Calculated properties

Calculations on orthorhombic As3ScSr3 (Pnma, #62) with r²SCAN+rVV10 yield a Bader partial charge averaged over Sr sites of 1.41 e, a Bader partial charge averaged over Sc sites of 1.59 e and a Bader partial charge averaged over As sites of -1.95 e. Calculations on tetragonal ordered Ta1.5Nb0.5Mn (P4/mmm, #123) with r2SCAN meta-GGA yield a Bader partial charge averaged over Ta sites of 0.45 e, a Bader partial charge averaged over Nb sites of 0.13 e and a Bader partial charge averaged over Mn sites of -0.73 e. Calculations on orthorhombic CsF5Rh (Imma, #74) with r2SCAN meta-GGA yield a Bader partial charge averaged over Cs sites of 0.96 e, a Bader partial charge averaged over Rh sites of 2.04 e and a Bader partial charge averaged over F sites of -0.60 e. With r2SCAN meta-GGA, we obtain for monoclinic AgIn2Zn2 (C2/c, #15) a Bader partial charge averaged over Ag sites of -0.33 e, a Bader partial charge averaged over Zn sites of -0.04 e and a Bader partial charge averaged over In sites of 0.20 e. Calculations on orthorhombic AgHfInTe3 (Cmcm, #63) with r²SCAN+rVV10 yield a Bader partial charge averaged over Ag sites of 0.00 e, a Bader partial charge averaged over In sites of 0.59 e, a Bader partial charge averaged over Hf sites of 1.83 e and a Bader partial charge averaged over Te sites of -0.80 e. With r²SCAN+rVV10, we obtain for Sr3CeTh2As6 (C2/m) a Bader partial charge averaged over Sr sites of 1.43 e, a Bader partial charge averaged over Ce sites of 1.69 e, a Bader partial charge averaged over Th sites of 2.02 e and a Bader partial charge averaged over As sites of -1.67 e. With r2SCAN meta-GGA, we obtain for monoclinic B2O6Sr2Zn (C2/m, #12) a Bader partial charge averaged over Sr sites of 1.64 e, a Bader partial charge averaged over Zn sites of 1.41 e, a Bader partial charge averaged over B sites of 2.39 e and a Bader partial charge averaged over O sites of -1.58 e. With r²SCAN+rVV10, we obtain for monoclinic NiSbSe4 (P2/m, #10) a Bader partial charge averaged over Ni sites of 0.57 e, a Bader partial charge averaged over Sb sites of 1.19 e and a Bader partial charge averaged over Se sites of -0.44 e. Calculations on MgWO4 (C2/c) with r²SCAN+rVV10 yield a Bader partial charge averaged over Mg sites of 1.78 e, a Bader partial charge averaged over W sites of 3.06 e and a Bader partial charge averaged over O sites of -1.21 e. With r2SCAN meta-GGA, we obtain for orthorhombic Au6MnPd5 (Cmmm, #65) a Bader partial charge averaged over Mn sites of 1.09 e, a Bader partial charge averaged over Pd sites of 0.01 e and a Bader partial charge averaged over Au sites of -0.19 e. Calculations on rhombohedral Co2PdV (R-3m, #166) with r2SCAN meta-GGA yield a Bader partial charge averaged over V sites of 1.13 e, a Bader partial charge averaged over Co sites of -0.26 e and a Bader partial charge averaged over Pd sites of -0.61 e. Calculations on C18H22I2N2O7 (C2) with r²SCAN+rVV10 yield a Bader partial charge averaged over C sites of 0.26 e, a Bader partial charge averaged over H sites of 0.29 e, a Bader partial charge averaged over O sites of -1.27 e, a Bader partial charge averaged over N sites of -1.15 e and a Bader partial charge averaged over I sites of 0.14 e. Calculations on NaCeO(AsO4) (C2/c) with r2SCAN meta-GGA yield a Bader partial charge averaged over Na sites of 0.91 e, a Bader partial charge averaged over Ce sites of 2.45 e, a Bader partial charge averaged over As sites of 2.83 e and a Bader partial charge averaged over O sites of -1.24 e. With r2SCAN meta-GGA, we obtain for Rb3NaCa2F9 (P-3m1) a Bader partial charge averaged over Rb sites of 0.91 e, a Bader partial charge averaged over Na sites of 0.90 e, a Bader partial charge averaged over Ca sites of 1.65 e and a Bader partial charge averaged over F sites of -0.77 e. With r2SCAN meta-GGA, we obtain for cubic La4MgPt (F-43m, #216) a Bader partial charge averaged over La sites of 0.73 e, a Bader partial charge averaged over Mg sites of -0.69 e and a Bader partial charge averaged over Pt sites of -2.17 e. With r²SCAN+U+rVV10, we obtain for rhombohedral Br8CrCsZn2 (R-3, #148) a Bader partial charge averaged over Cs sites of 0.86 e, a Bader partial charge averaged over Zn sites of 1.02 e, a Bader partial charge averaged over Cr sites of 1.50 e and a Bader partial charge averaged over Br sites of -0.55 e.